Simulation summary

With DFT (r2SCAN), we obtain for orthorhombic Hf1 P1 V1 (101) (space group Pnma) a surface energy of 2.4 J m⁻². Calculations on rhombohedral Ni2 S1 Se1 (101̄1) (space group R3m) with DFT (r2SCAN) yield a surface energy of 0.6 J m⁻². With r2SCAN+U, we obtain for triclinic Ba2 Bi1 Ni8 O32 Sr2 V7 (100) (space group P1) a surface energy of 0.8 J m⁻². Calculations on monoclinic P4 Si2 W1 (001) (space group P2₁/m) with DFT (r2SCAN) yield a surface energy of 0.0 J m⁻². With DFT (r2SCAN), we obtain for rhombohedral C4 O1 Zr5 (0001) (space group R3̄m) a surface energy of 1.2 J m⁻². With DFT (r2SCAN), we obtain for tetragonal Co2 La2 O8 Sr1 Th1 (112) (space group P4/nbm) a surface energy of 0.9 J m⁻². Calculations on orthorhombic Al2 Mg12 Zn7 (001) (space group Cmmm) with DFT (r2SCAN) yield a surface energy of 0.7 J m⁻². With r2SCAN+rVV10, we obtain for tetragonal F4 Li1 O2 Re1 (112) (space group P4̄2₁m) a surface energy of 0.3 J m⁻². Calculations on tetragonal Ba1 Ge1 O5 Sr2 (101) (space group I4/mcm) (a different cut) with DFT (r2SCAN) (remark: may be polar) yield a surface energy of 1.2 J m⁻². With r2SCAN+rVV10, we obtain for trigonal Bi1 Cs1 Te2 (101̄1) (space group P3̄m1) a surface energy of 0.3 J m⁻². Calculations on monoclinic Ac1 Ir2 Si2 (013) (space group P2₁/c) with DFT (r2SCAN) yield a surface energy of 1.5 J m⁻². With DFT (r2SCAN), we obtain for the (211) surface of Gd7Rh17 (space group P-43m) a surface energy of 1.9 J m⁻². With r2SCAN+rVV10, we obtain for the (101) surface of MgCdSiS4 (space group I-4) a surface energy of 0.5 J m⁻². Calculations on the (0001) surface of Tl2S (space group P63/mmc) with r2SCAN+rVV10 yield a surface energy of 0.1 J m⁻². With DFT (r2SCAN), we obtain for monoclinic Ga1 In2 Te3 (201̄) (space group C2/m) a surface energy of 0.0 J m⁻². With DFT (PBEsol), we obtain for tetragonal Ir1 Pt3 Si2 (112) (space group P4̄m2) a surface energy of 2.1 J m⁻². Calculations on the (0001) surface of Na2SeS (space group P-3m1) with r2SCAN+rVV10 yield a surface energy of 0.5 J m⁻². With DFT (r2SCAN), we obtain for trigonal langasite (022̄1) (space group P3) (remark: may be polar) a surface energy of 1.3 J m⁻². Calculations on the (11-3) surface of Mn2FeSbO6 (space group P21/c) with r2SCAN+U yield a surface energy of 1.2 J m⁻². With r2SCAN+rVV10, we obtain for tetragonal Al2 Ge1 Se1 (101) (space group I4̄2d) (remark: may be polar) a surface energy of 1.0 J m⁻². With DFT (r2SCAN), we obtain for monoclinic Dy10 O34 Si9 Ti1 (010) (space group Cm) a surface energy of 1.4 J m⁻². Calculations on tetragonal Rh1 Sn2 (101) (space group I4/mcm) with DFT (r2SCAN) yield a surface energy of 0.8 J m⁻². Calculations on tetragonal Hf1 Ni2 Zr2 (111) (space group P4/mbm) (spin-unpolarized) with DFT (r2SCAN) yield a surface energy of 1.9 J m⁻². With r2SCAN+rVV10, we obtain for orthorhombic Al1 As1 Ga1 Na1 Te2 (101) (space group Pmm2) a surface energy of 0.5 J m⁻². With DFT (r2SCAN), we obtain for tetragonal B2 C2 Ca1 (201) (space group P4/mbm) a surface energy of 1.4 J m⁻². With r2SCAN+rVV10, we obtain for monoclinic Gd1 Hg7 Li1 S8 Se8 Zn7 (101) (space group Cm) a surface energy of 0.5 J m⁻². Calculations on A15 V₃Sb (211) with DFT (PBEsol) yield a surface energy of 2.3 J m⁻². Calculations on tetragonal Bi2 Cu1 Pb2 (111) (space group P4bm) with DFT (r2SCAN) yield a surface energy of 0.3 J m⁻². Calculations on FeSi-type PtAl (110) with DFT (r2SCAN) yield a surface energy of 1.9 J m⁻². With DFT (r2SCAN), we obtain for the (100) surface of AlCrTa2O8 (space group Cmm2) a surface energy of 1.1 J m⁻². With DFT (r2SCAN), we obtain for monoclinic La12 O28 Re1 Ta3 (121) (space group Pm) (remark: may be polar) a surface energy of 1.1 J m⁻². Calculations on orthorhombic F24 P8 Pt1 Ru1 (110) (space group Amm2) with r2SCAN+rVV10 (remark: perhaps lowered by a distortion) yield a surface energy of 0.1 J m⁻².